Simulation summary

Calculations on AgGaTe2 (space group I-42d) with the study of doping limits (r2SCAN, against HSE06's band edges) yield an E<sub>CBM</sub> − E<sub>pin</sub> for n-type doping of 0.31 eV, a p-type doping limit above the VBM of -0.31 eV and a lower of the n-type and p-type doping limits of -0.31 eV. With r2SCANh, we obtain for Cu<sub>7</sub>Ag<sub>16</sub>NaP<sub>8</sub>S<sub>32</sub> (space group I-4, #82) a computed electronic band gap of 2.23 eV. With r2SCAN, we obtain for potassium thiocyanate (space group Pbcm, #57) a magnetization M of 0.00 Bohr magnetons per atom. With r2SCAN, we obtain for Sc<sub>2</sub>GeTe<sub>4</sub> (space group C2/m, #12) a mean atomic volume of 30.0 Å³/atom. Calculations on Tl2Cu2Zr3Se8 (space group C2/m) with r2SCAN+rVV10 yield a bulk modulus of 38 GPa. Calculations on CaAl2O4 (space group P21) with r2SCAN, of the electrons alone, at long wavelengths yield a refractive index anisotropy (Δn) of 0.014 and a refractive index of 1.665. In the lab, CaAl2O4 (P21/c) shows a size of the birefringence of 0.02 (single crystal, at 589 nm) and a refractive index of 1.643 (at 589 nm, single value). With r2SCAN+rVV10, we obtain for AlZn<sub>3</sub>CuS<sub>5</sub> (space group P1, #1) a magnetization M of 0.00 Bohr magnetons per atom. Calculations on the (103) TcNb<sub>2</sub>Zr surface (space group Immm, #71) with r2SCAN yield a surface formation energy of 2.54 J m⁻².